ordered GeSe<sub>0.5</sub>Te<sub>0.5</sub> (R3m), (11-20) face, t<sub>film</sub> = 8.2 Å by HSE06 hybrid DFT → electron affinity 3.93 eV
ordered Ge<sub>0.8125</sub>Si<sub>0.1875</sub> (R3m), Bi substituting for Ge (site 9 of 13), 1 out of 39 by r2SCAN meta-GGA → lattice constant a 4.012 Å, lattice constant c 78.32 Å, mean distance from the doped site to its 4 nearest neighbours 2.709 Å, change in volume per atom 2.241 %
calcium nitride (C2/m) by HSE06 hybrid DFT → shortest distance between two atoms 2.320 Å
Zr3Ta2C5 (C2/m), (100) surface, 9.3 Å film by HSEsol → theoretical band gap 0.00 eV
Al<sub>3</sub>PtW<sub>2</sub> (R-3m) by MACE-MPA-0 (machine-learned potential) → elastic constant C44 77.98 GPa, Poisson's ratio (Hill average) 0.394, longitudinal speed of sound in a polycrystal 5.377 km/s, transverse speed of sound in a polycrystal 2.247 km/s, elastic Debye temperature 311.3 K
Ca2Cu3Ga (P63/mmc) by HSE06 hybrid DFT → density of states within about 0.4 eV of the Fermi level 0.335 states/eV per atom
wurtzite indium bismuthide by SOGGA → density of states within about 0.2 eV of the Fermi level 0.058 states/eV per atom
Co<sub>2</sub>AsTe<sub>2</sub>, isolated sheet by r2SCAN meta-GGA → density of states within about 0.4 eV of the Fermi level 0.457 states/eV per atom